[revTPSS] Ta₃AsP₂ (P6̄m2, No. 187): mean density of states in a window of roughly ±0.4 eV centred on E_F = 0.189 states/eV per atom